## GeNiTi (space group Pnma)
a learned potential, quasi-harmonic to first order, on a structure that the potential relaxed and DFT didn't results
α_c (300 K, MLIP): 8.1 ppm/K

## AsB2Ir5Mg2 (space group P4/mbm)
a learned potential, quasi-harmonic to first order, on a structure that the potential relaxed and DFT didn't results
α_c (300 K, MLIP): 16.2 ppm/K

## BaP3Pd5 (space group Cmcm)
a learned potential, quasi-harmonic to first order, on a structure that the potential relaxed and DFT didn't results
α_c (300 K, MLIP): 8.7 ppm/K

## B4Cr2Fe3 (space group Immm)
a learned potential, quasi-harmonic to first order, on a structure that the potential relaxed and DFT didn't results
α_c (300 K, MLIP): 3.9 ppm/K